Calculated properties

r2SCAN, by a search for non-collinear orders gives hexagonal Na3FeSc2Ir2O9 (P-6m2) a M_tot (noncollinear) of 0.00 μB per formula unit.

r²SCAN predicts that Ta4FeSi (P4/mcc) has an E_f of -0.31 eV atom⁻¹.

r²SCAN gives trigonal Li3ScNi2 (P3) a V/N of 15.8 Å³ per atom.

r²SCAN predicts that the hexagonal Nb2Mn3Si (21-30) surface (P63/mmc) has a surface energy γ of 2.30 J/m2.

r²SCAN predicts that Ca2NiSi3 (Fmmm) has a ρ_calc of 3.11 g/cm3, a decomposition energy (negative if stable) of 8 meV atom⁻¹, a cohesive energy per atom of 4.41 eV atom⁻¹ and an electronic density of states at the Fermi level N(EF) of 0.37 per eV per atom.

r2SCAN+rVV10 gives triclinic ScWP2 (P1) (no spin) a V/N of 16.7 Å³ per atom.

r2SCAN+rVV10 gives LaRuF7 (P2/c) a largest atom-resolved magnetic moment of 1.16 Bohr magnetons, a μ0M of 0.00 T and an energy of the lowest non-ferromagnetic order relative to the ferromagnetic state of -20 meV per magnetic atom.

r²SCAN predicts that YFe3 (R-3m) has a bulk modulus B of 109 GPa.

r²SCAN predicts that rhombohedral LaV3SiBi (R-3m) has an E_f of -0.41 eV atom⁻¹.

r²SCAN predicts that cubic magnesium pyroarsenate (Fd-3m) has a bulk modulus B of 207 GPa.

r²SCAN predicts that cubic HfVPd6 (Fm-3m) has a largest atom-resolved magnetic moment of 1.91 Bohr magnetons, a μ0M of 0.17 T, an abs((N_↑ − N_↓)/(N_↑ + N_↓)) at EF of 62 % and an energy of the lowest non-ferromagnetic order relative to the ferromagnetic state of 13 meV per magnetic atom.

r²SCAN gives the orthorhombic Sc3RhC4 (100) surface (Immm) a work function of 3.79 eV.

r2SCAN+U gives monoclinic KFe2Ti4O11(OH) (C2/m) a calculated E_gap of 2.69 eV.

r2SCAN+rVV10 predicts that the orthorhombic SnSiSe3 (010) surface (Ibam) has a surface energy γ of 0.15 J/m2.

r2SCAN+U gives Li2Al2CrO5 (C2/m) an E_f of -2.78 eV atom⁻¹.

r2SCAN+rVV10 predicts that triclinic Zn10Fe3P11S36 (P1) has a calculated E_gap of 0.39 eV.

r2SCAN+rVV10 predicts that the α-RhBi2 (100) surface (another cut) has a surface energy γ of 1.04 J/m2.

r2SCAN+rVV10 predicts that orthorhombic SrBr2Cl4 (Cmce) has an E_f of -1.28 eV atom⁻¹.

the RPA on a reaction (on r2SCAN's orbitals) predicts that tetragonal NiPdGe (P4/nmm) (reaction: uptake_S) has an energy released on reaction with solid S (RPA) of 0.51 eV per S atom.

r²SCAN predicts that orthorhombic ammonium copper trifluoride (Pna21) has a modulus of elasticity in shear of 26 GPa and a Young's modulus of 68 GPa.

r2SCAN+U gives V2O3 (P-1) a largest atom-resolved magnetic moment of 1.44 Bohr magnetons, a μ0M of 0.00 T and an energy of the lowest non-ferromagnetic order relative to the ferromagnetic state of -12.1 meV per magnetic atom. Experimentally, V2O3 (monoclinic, C2/c) has an ordered moment of 1.2 μB (for V, neutron diffraction).

r2SCAN+rVV10 gives orthorhombic SrMg2Se4 (Immm) a V/N of 24.3 Å³ per atom.

r²SCAN predicts that triclinic Au2Si3Bi (P1) has a calculated E_gap of 0.00 eV.

r²SCAN gives cotunnite-type ZrO2 (Pnma) a net spin moment of 0.00 Bohr magnetons per atom.